r2SCAN+SOC run on Au5 Cu4 Mg1 (P4/mmm, No. 123), neutral vacant Cu site (next to 8 Au and 6 Cu), supercell size: 40 atoms finished: mean density of states in a window of roughly ±0.4 eV centred on EF = 0.288 states/eV per atom
DFT (r2SCAN) run on N5 Nb2 Ti1 Zr2 (I4mm, No. 107) finished: mean density of states in a window of roughly ±0.4 eV centred on EF = 0.402 states/eV per atom
r2SCAN+SOC run on Al3 C9 Ta11 Ti1 (Cm, No. 8), long dopant–dopant distance finished: mean density of states in a window of roughly ±0.4 eV centred on EF = 0.278 states/eV per atom
optB88-vdW run on Pd2O3 (Cmmm) finished: mean density of states in a window of roughly ±0.4 eV centred on EF = 0.360 states/eV per atom
DFT (r2SCAN) run on Ga1 Pd1 U1 (P31m, No. 157), neutral vacant U site, supercell size: 27 atoms finished: mean density of states in a window of roughly ±0.4 eV centred on EF = 0.972 states/eV per atom, near-EF spin polarization = 46.21 %, total spin moment per cell = 19.93 μ_B, largest single-site spin moment (m_max) = 2.408 μ_B
DFT (r2SCAN) run on B1 La1 Pt3 (Pm, No. 6), neutral vacant Pt site (12-fold site), supercell size: 30 atoms finished: mean density of states in a window of roughly ±0.4 eV centred on EF = 0.236 states/eV per atom
DFT (PBEsol) run on Ca2PdCuP2 (P-6m2), Ag substituting for Pd, 1 in 4 (remark: doubtful) finished: mean density of states in a window of roughly ±0.4 eV centred on EF = 0.206 states/eV per atom
DFT (PBEsol) run on B1 Mg2 (P-3m1, No. 164) finished: mean density of states in a window of roughly ±0.4 eV centred on EF = 0.308 states/eV per atom
DFT (r2SCAN) run on Cu5 La1 Y4 (P4/mmm, No. 123) finished: mean density of states in a window of roughly ±0.4 eV centred on EF = 0.692 states/eV per atom
r2SCAN+SOC run on Sr3Pt7Zn2 (C2/m), neutral Zn interstitial, 48-atom cell finished: mean density of states in a window of roughly ±0.4 eV centred on EF = 0.403 states/eV per atom
vdW-DF3-opt1 run on Pd3Ag13 (Amm2) finished: mean density of states in a window of roughly ±0.4 eV centred on EF = 0.267 states/eV per atom
r2SCAN+SOC run on Mo1 Nb14 Ta1 (P4/mmm, No. 123), neutral vacant Nb site (site 3 of 5), supercell size: 32 atoms finished: mean density of states in a window of roughly ±0.4 eV centred on EF = 1.199 states/eV per atom
DFT-LDA run on Ga1 Ni1 Zr4 (P4/mcc, No. 124) finished: mean density of states in a window of roughly ±0.4 eV centred on EF = 1.180 states/eV per atom
r2SCAN+D3(BJ)-ATM run on N5 O2 Zr5 (C2/m, No. 12), neutral vacant Zr site (next to 5 N and 2 O), supercell size: 36 atoms finished: mean density of states in a window of roughly ±0.4 eV centred on EF = 0.149 states/eV per atom
DFT (r2SCAN) run on Hf1 Nb1 Ta1 (Cm, No. 8) finished: mean density of states in a window of roughly ±0.4 eV centred on EF = 1.191 states/eV per atom
DFT-LDA run on ScFe2CP (Cmcm) finished: mean density of states in a window of roughly ±0.4 eV centred on EF = 0.603 states/eV per atom
hybrid DFT (HSE06) run on Co12 Nb2 P7 (P-6, No. 174) finished: mean density of states in a window of roughly ±0.4 eV centred on EF = 0.220 states/eV per atom, near-EF spin polarization = 22.53 %, largest single-site spin moment (m_max) = 1.607 μ_B
DFT (PBEsol) run on Fe1 Mn2 O9 Sr3 (P3m1, No. 156), neutral vacant Mn site (site 1 of 2), supercell size: 45 atoms finished: mean density of states in a window of roughly ±0.4 eV centred on EF = 0.348 states/eV per atom, near-EF spin polarization = -26.67 %, total spin moment per cell = 6.996 μ_B, largest single-site spin moment (m_max) = 2.333 μ_B
rev-vdW-DF2 run on Al4 Cu1 (I4/mmm, No. 139), Ge at the Al position (next to 8 Al and 4 Cu), 25% Ge substitution finished: mean density of states in a window of roughly ±0.4 eV centred on EF = 0.389 states/eV per atom
DFT (PBEsol) run on Hf3Zr4CN6 (P1), neutral Zr vacancy (site 2 of 4), 28-atom cell finished: mean density of states in a window of roughly ±0.4 eV centred on EF = 0.255 states/eV per atom
DFT (r2SCAN) run on C2 Hf1 Ti1 (R3m, No. 160), B at the C position (site 7 of 8), 4.17% B substitution finished: mean density of states in a window of roughly ±0.4 eV centred on EF = 0.156 states/eV per atom
DFT (r2SCAN) run on Laves phase RbBi2, In at the Bi position, 1 of 16 replaced (remark: doubtful: the k-mesh, or the interpolation on it, may be too coarse) finished: mean density of states in a window of roughly ±0.4 eV centred on EF = 0.309 states/eV per atom
optB86b-vdW+SOC run on Fe (Fm-3m, No. 225) (remark: doubtful) finished: mean density of states in a window of roughly ±0.4 eV centred on EF = 1.667 states/eV per atom
hybrid DFT (HSE06) run on Cu11 Sb3 (Pm, No. 6), neutral vacant Cu site (site 4 of 11), supercell size: 28 atoms finished: mean density of states in a window of roughly ±0.4 eV centred on EF = 0.208 states/eV per atom